Simulation summary

According to GGA-PBEsol, CdCo₃N (space group Pm3̄m) (↑↓↑↓ spin stacking of (111) planes) has a crystal density of 9.387 g/cm³ and a mean nearest-neighbour distance of 2.041 angstrom.

At the HSEsol level, a nanosheet of hafnium diselenide (HfSe₂) shows an ionization potential (IP) of 6.17 eV.